Ag₂Au [#139]; OFR2; ΔH_f -0.05 eV atom⁻¹
AgAl₃Ti₄ [#47]; TPSS; ΔH_f -0.29 eV atom⁻¹
P₂PbZn [#122]; DFT (PBEsol); ΔH_f 0.03 eV atom⁻¹
Ge₄Hf₃Ta₄Ti [#107]; r2SCAN meta-GGA; ΔH_f -0.58 eV atom⁻¹